First-principles data

| crystal | symmetry | case | functional | result |
|---|---|---|---|---|
| Tl2AgBrCl2 | Pnma | - | r²SCAN | crystallographic density Dx 6.10 g/cc; energy above the convex hull of competing phases 11 meV atom⁻¹ |
| TiAu2Cu2S4 | P42/mcm, No. 132 | - | MPB, on r2SCAN+rVV10 with the gap of HSE06 | minimum waveguide pitch (two guides, λ = 1310 nm) 1253 nm |
| W7Ti2La4O27 | P321, No. 150 | wavelength: 633, thickness: 10 | r²SCAN | difference in reflectivity between polarization directions at a wavelength of 633 nm 4 points; average 400–700 nm optical absorption per particle volume for a small spherical nanoparticle in water 21.0 μm² per μm³; average 700–1350 nm optical absorption per particle volume for a small spherical nanoparticle in water 37.0 μm² per μm³; avg. imaginary dielectric constant from band-to-band transitions (800–2500 nm) 5.9 |
| Os4ReHf5 | R-3m, No. 166 | - | GGA-PBEsol | G 120 GPa; Young's modulus 309 GPa |
| LaTmSc2O6 | Pmc21 | (010) surface | r²SCAN | specific surface energy 1.32 J/m² |
| Gd2NaCsS4 | R-3m, No. 166 | - | r2SCAN+rVV10 | E_f -2.12 eV per atom |
| Li2BeSiO4 (lithium beryllium silicate) | I-4, No. 82 | - | r²SCAN | E_f -2.81 eV per atom |
| W6BaO12 | R-3, No. 148 | temperature: 300 | Boltzmann equation in r2SCAN | orientationally averaged κ_lat at 300 K from r2SCAN 4 W m-1 K-1; lattice contribution to the thermal conductivity along the least conducting axis at 300 K, calculated by solving the BTE with the r²SCAN functional 3.54 W m-1 K-1; max/min LTC anisotropy at 300 K (DFT-r2SCAN + BTE) 1.42; r2SCAN BTE mode-averaged phonon linewidth normalized by frequency at 300 K 1.30 %; ratio of coherence conductivity κc to total lattice thermal conductivity κL at 300 K (BTE with the r2SCAN functional) 4.50 % |
| CsCl-type ammonium chloride | P-43m, No. 215 | - | rev-vdW-DF2 | volume per atom 9.3 Å³/atom |
| NaMgBrCl2 | Pnma | - | r²SCAN | volume per atom 22.9 Å³/atom |
| CdAs2 (cadmium diarsenide) | Pna21, No. 33 | temperature: 300, bands: hse06, carriers: holes, doping: 19 | perturbation theory (r2SCAN) | electronic contribution to the dielectric constant as entered in AMSET 10.5 |
| Na5C2N7 | I4/mmm, No. 139 | - | r²SCAN | E_f -0.45 eV per atom |